Simulation summary

We ran r2SCAN+rVV10 on the reaction Ru(tmm)(CO)3 → Ru(tmm)(CO)2* + CO* (Ru(tmm)(CO)3 = tricarbonyl(trimethylenemethane)ruthenium) at a full inhibitor layer of 1-hexene (bound by BuCHCH2 → C6H11* + ½ H2; 4.4 per nm²) on Ru (0001), bare (1.57 nm² surface unit cell) (remark: an unconfirmed saddle; the inhibitors move aside, over an unknown barrier) and found that its Bader partial charge on the reacting C atom in the transition-state structure is 0.54 e.